First-principles data

| Formula | Space group | Theory | Result |
|---|---|---|---|
| monoclinic Pd₈AlSe₂ | C2/m | r2SCAN | imaginary part of the interband dielectric function at 0.5 eV 63; imaginary part of the interband dielectric function at 0.75 eV 43; imaginary part of the interband dielectric function at 1 eV 38; imaginary part of the interband dielectric function at 1.25 eV 35; imaginary part of the interband dielectric function at 1.5 eV 26; imaginary part of the interband dielectric function at 2 eV 18 |
| tetragonal LaCu₂GaSi | I4mm | r2SCAN | imaginary part of the interband dielectric function at 3 eV 12; imaginary part of the interband dielectric function at 5 eV 9.5 |
| Nb2CrRu | Fm-3m | r2SCAN | imaginary part of the interband dielectric function at 3 eV 26; imaginary part of the interband dielectric function at 5 eV 19 |
| YRuRhB2 | I-4m2 | r2SCAN | imaginary part of the interband dielectric function at 0.5 eV 105; imaginary part of the interband dielectric function at 0.75 eV 44; imaginary part of the interband dielectric function at 1 eV 22; imaginary part of the interband dielectric function at 1.25 eV 14; imaginary part of the interband dielectric function at 1.5 eV 17; imaginary part of the interband dielectric function at 2 eV 13 |